- trigonal HfZrCN [P3̄m1], 4/4 superlattice: r2SCAN-L density of states N(E) averaged over approximately E_F ± 0.4 eV 0.229 states/eV per atom
- InAu2Bi [Amm2]: GGA-PBEsol V/N 22.3 Å³/atom
- monoclinic barium calcium sulfide (Ba₃Ca₃S₅) [Cm], 1/1 superlattice: r²SCAN formation energy from the elements -2.13 eV atom⁻¹
- monoclinic silver scandium aluminum oxide (Ag₂ScAlO₄) [P2/m], 1/1 superlattice: MACE-MPA-0 (machine-learned potential) Hill shear modulus 58.51 GPa, polycrystalline Young's modulus (Hill) 154.3 GPa, Poisson's ratio (Hill) 0.318, polycrystalline longitudinal sound velocity 6.218 km s⁻¹, transverse acoustic velocity v_T in polycrystalline form 3.210 km s⁻¹, Debye temperature derived from elastic moduli 456.8 K